Computed values

- trigonal lanthanum oxide (01-11)/tetragonal lutetium phosphate (100), fit 2: r²SCAN+rVV10 work of separation 1.33 J/m², shortest distance across 2.09 Å, interface dipole -1.32 eV
- cubic lithium antimonide (111)/trigonal lanthanum oxysulfide (0001): r²SCAN+rVV10 work of separation 0.858 J/m², shortest distance across 1.85 Å, interface dipole 0.641 eV
- cubic barium fluoride (111)/α-Zn2SiO4(12-3-1), fit 2: r²SCAN+rVV10 work of separation 0.826 J/m², shortest distance across 1.95 Å, interface dipole -1.10 eV
- fcc aluminum(111)/tetragonal Hf5Te4(110): r²SCAN+rVV10 work of separation 1.18 J/m², shortest distance across 2.84 Å, contact potential 0.573 eV
- fcc platinum(111)/hexagonal Nb2AlC(0001): r²SCAN+rVV10 work of separation 6.01 J/m², shortest distance across 2.53 Å, contact potential 1.03 eV
- cubic lithium selenide (110)/tetragonal bismuth oxyselenide (103): r²SCAN+rVV10 work of separation 0.899 J/m², shortest distance across 1.87 Å, interface dipole -0.0632 eV
- tetragonal tantalum dioxide (110)/cubic boron arsenide (111)B, fit 2: r²SCAN+rVV10 (remark: this method failed a lab check: work of separation) work of separation 1.35 J/m²
- cubic aluminum phosphide (111)B/hexagonal zinc sulfide (0001)A, fit 2: r²SCAN+rVV10 work of separation 2.77 J/m², shortest distance across 2.34 Å, interface dipole 0.317 eV
- cubic hafnium nitride (100)/tetragonal magnesium fluoride (100): r²SCAN+rVV10 (remark: this method failed a lab check: work of separation) work of separation 0.866 J/m²
- hexagonal aluminum nitride (0001)A/orthorhombic ruthenium diarsenide (010), fit 2: r²SCAN+rVV10 work of separation 2.05 J/m², shortest distance across 2.20 Å, interface dipole 0.809 eV
- rhombohedral alumina(01-12)/ε-ZnO2H2(001): r²SCAN+rVV10 work of separation 2.09 J/m², shortest distance across 1.86 Å, interface dipole 0.547 eV
- Pm-3m HoRh(110) on Fm-3m KI(100): r²SCAN+rVV10 (remark: this method failed a lab check: work of separation) work of separation 0.667 J/m²
- cubic lithium chloride (100)/tetragonal AgYTe2(100), fit 2: r²SCAN+rVV10 work of separation 0.160 J/m², shortest distance across 2.67 Å, interface dipole -1.06 eV
- cubic strontium fluoride (110)/cubic cesium fluoride (100), fit 2: r²SCAN+rVV10 work of separation 0.391 J/m², shortest distance across 2.48 Å, interface dipole 0.936 eV
- Fm-3m BaF2(110) on P21/m ZrS3(001): r²SCAN+rVV10 work of separation 0.263 J/m², shortest distance across 3.20 Å, interface dipole -0.0589 eV
- hexagonal chromium aluminum carbide (0001)/cubic zinc sulfide (111)B, fit 2: r²SCAN+rVV10 (remark: this method failed a lab check: work of separation) work of separation 2.86 J/m²
- hexagonal titanium(10-10)/monoclinic magnesium tungstate (010): r²SCAN+rVV10 (remark: this method failed a lab check: work of separation) work of separation 2.73 J/m²
- hexagonal scandium diboride (10-11)/tetragonal CuBSe2(101): r²SCAN+rVV10 (remark: this method failed a lab check: work of separation) work of separation 2.01 J/m²
- P42/mnm TiO2(110) on P63/mmc MoSe2(0001): r²SCAN+rVV10 work of separation 0.315 J/m², shortest distance across 3.10 Å, interface dipole 0.264 eV
- cubic rubidium fluoride (100)/tetragonal copper indium sulfide (101): r²SCAN+rVV10 work of separation 0.465 J/m², shortest distance across 2.10 Å, interface dipole -2.20 eV
- hexagonal cadmium(0001)/orthorhombic tantalum(V) nitride (001): r²SCAN+rVV10 (remark: this method failed a lab check: work of separation) work of separation 0.970 J/m²
- cubic sodium fluoride (100)/tetragonal rubidium tetrafluoroaluminate (001): r²SCAN+rVV10 work of separation 0.146 J/m², shortest distance across 3.10 Å, interface dipole 0.368 eV
- C2/m Nb2Se(100) on P63mc AlN(10-10): r²SCAN+rVV10 (remark: this method failed a lab check: work of separation) work of separation 1.53 J/m²
- cubic sodium chloride (100)/tetragonal copper indium diselenide (101), fit 3: r²SCAN+rVV10 work of separation 0.176 J/m², shortest distance across 2.64 Å, interface dipole -0.621 eV
- fcc silver(100)/cubic zirconium nitride (100): r²SCAN+rVV10 work of separation 1.60 J/m², shortest distance across 2.59 Å, contact potential 2.16 eV
- monoclinic zirconium tritelluride (001)/cubic germanium(110), fit 2: r²SCAN+rVV10 (remark: this method failed a lab check: work of separation) work of separation 0.513 J/m²
- monoclinic Pd7Se2(001)/orthorhombic Bi2GeO5(100): r²SCAN+rVV10 (remark: this method failed a lab check: work of separation) work of separation 1.11 J/m²
- cubic sodium fluoride (100)/orthorhombic iron diselenide (010), fit 2: r²SCAN+rVV10 work of separation 0.221 J/m², shortest distance across 3.07 Å, interface dipole -0.199 eV
- cubic potassium oxide (110)/cubic copper tantalum sulfide (110): r²SCAN+rVV10 work of separation 1.42 J/m², shortest distance across 1.74 Å, interface dipole -1.32 eV
- P63/mmc C(0001) on P4/nmm LaSF(001): r²SCAN+rVV10 (remark: this method failed a lab check: work of separation) work of separation 0.289 J/m²
- cubic copper(I) bromide (110)/cubic cesium lead fluoride (110): r²SCAN+rVV10 work of separation 0.242 J/m², shortest distance across 1.98 Å, interface dipole 0.545 eV
- hexagonal hafnium(10-11)/orthorhombic strontium stannate (001): r²SCAN+rVV10 (remark: this method failed a lab check: work of separation) work of separation 4.39 J/m²